{"formula": "β-silicon nitride", "case": "C_{Si}–v_{N} center, charge +3, Cs symmetry, local vibrational mode: the highest of 2, mainly a stretch of N-C", "xc": "r2SCAN meta-GGA", "harmonic frequency ω [cm-1]": 1289, "harmonic LVM frequency (defect carbon as ¹³C instead of ¹²C) [cm-1]": 1258, "harmonic LVM frequency for ¹⁵N instead of ¹⁴N at one nitrogen located 1.38 Å from the defect carbon [cm-1]": 1280}
{"formula": "hydroxylated α-cristobalite SiO₂(101) (single silanols, 4.9 OH/nm²)", "case": "gain peak (mostly the symmetric C-H stretch of CH3 bonded to N; the lower in wavenumber of 2 such) in the infrared difference spectrum (after less before, reacting groups only, field normal to the surface, 20 cm-1 line width) of the step O-H* + SiMe2(NMe2)2 → O-SiMe(NMe2)2* + CH4, 1.6 nm² per periodic cell", "xc": "r²SCAN+rVV10", "remark": "such values missed their lab check in r2SCAN+rVV10; the product may have lower forms", "harmonic frequency ω [cm-1]": 2949}
{"formula": "Si(100)-(2×1), with one OH and one H on each dimer, and every OH on the same side of the row", "case": "band of the antisymmetric deformation of CH3 bonded to C (mixed with the scissor of CH2 bonded to C and N; antisymmetric deformation of CH3 bonded to N; 7 modes per cell) at the reacting site after the step O-H* + Hf(NEtMe)4 → O-Hf(NEtMe)3* + HNEtMe, 1.2 nm² cell", "xc": "rev-vdW-DF2", "remark": "the product may have lower forms", "harmonic freq. (intensity-weighted avg.) [cm-1]": 1431}
{"formula": "monoclinic hafnia", "sg": "P2₁/c, monoclinic", "case": "Si_{Hf}–Hᵢ center, charge -1, C1 symmetry, local vibrational mode: the highest of 6, mainly a stretch of Si-H", "xc": "PBEsol at r²SCAN's lattice", "harmonic frequency ω [cm-1]": 2604}
{"formula": "amorphous Al₂O₃ with 7.2 OH/nm²", "case": "band of the rock of CH3 bonded to Si (the higher in wavenumber of 2 such; 3 modes per cell) at the reacting site after the step O-H* + SiMe3(NMe2) → O-SiMe3* + HNMe2, 1.1 nm² per periodic cell", "xc": "rev-vdW-DF2", "remark": "such values missed their lab check in r2SCAN+rVV10; one small patch, and a learned potential made the glass; the product may have lower forms", "harmonic freq. (intensity-weighted avg.) [cm-1]": 833}